Simulation summary

Crystal & Space group & Method & Remark & Formation energy [eV per atom] & experiment \\
\hline
WInOI4 & C2/m & LDA & - & -1.21 & - \\
Cs2Rb2Au2PAs & Pm & PBEsol & - & -0.46 & - \\
Ti3Pd2NiGa2Al & Amm2 & r²SCAN & - & -0.64 & - \\
Sc4In3S & Cmmm & PBEsol & - & -0.70 & - \\
LiHSe & Cc & WC & - & -0.63 & - \\
CoRuF6 & P312 & r²SCAN & - & -2.05 & - \\
V3Pt & Pm-3m & PBEsol & - & -0.24 & - \\
Na3InCl6 & R3 & r²SCAN & - & -1.82 & - \\
Cu2SiTe3 & Cm & SevenNet-0 (machine-learned potential) & - & -0.07 & - \\
MnAu5 & C2/m & PBEsol & - & -0.02 & - \\
UCo2Ni2In & Imm2 & HSE06 & doubtful: it includes the strain energy of another functional's geometry & 0.11 & - \\
Zr2Re2STe7 & P3m1 & r²SCAN+rVV10 & - & -0.47 & - \\
Sc5RhPt4 & P4/mmm & HSE06 & doubtful: it includes the strain energy of another functional's geometry & -1.35 & - \\
Mg2Zr2PdPtIn2 & P-4m2 & LDA & doubtful: it includes the strain energy of another functional's geometry & -0.52 & - \\
MgSn3C & Pm-3m & PBEsol & - & 0.72 & - \\
LiPtNiGa & F-43m & TM & - & -0.53 & - \\
In2TiS3 & P21/m & rev-vdW-DF2 & - & -0.94 & - \\
LaPd2Al2 & P4/nmm & SCAN & doubtful: it includes the strain energy of another functional's geometry & -1.02 & - \\
Nb2MoSe8 & C2/m & PBEsol & - & -0.21 & - \\
BaCu2Sn2 & P4/nmm & PET-OMat-S (machine-learned potential) & - & -0.34 & - \\
Mn3FeV2Al2 & Fmmm & PBEsol & doubtful & -0.31 & - \\
In2GaAlSe4 & I-4 & WC & doubtful: it includes the strain energy of another functional's geometry & -0.47 & - \\
IrSn2 & C2/m & PBEsol & - & -0.27 & - \\
Ti8AsP3Sb4 & I4/mmm & WC & doubtful: it includes the strain energy of another functional's geometry & -0.58 & - \\
AlSbSe & Cm & TM & doubtful: it includes the strain energy of another functional's geometry & -0.43 & - \\
Sc3VN4 & P2/c & PBEsol & - & -1.85 & - \\
GeIn4STe6 & P-3m1 & r²SCAN+rVV10 & - & -0.33 & - \\
Co2Cu3NiAl6 & Pm & OFR2 & doubtful: it includes the strain energy of another functional's geometry & -0.42 & - \\
LuScTa2O8 & P2 & TPSS & doubtful: it includes the strain energy of another functional's geometry & -3.24 & - \\
Ba3Al2O6 & I4/mmm & PBEsol & - & -2.89 & Ba3Al2O6 (Pa-3): formation enthalpy = -3508.3 kJ/mol, or -3.3056 eV/atom (298 K) \\
In2Al3AsSb4 & Cm & r²SCAN & - & -0.29 & - \\
MgAu2In & Fm-3m & PBEsol & - & -0.42 & - \\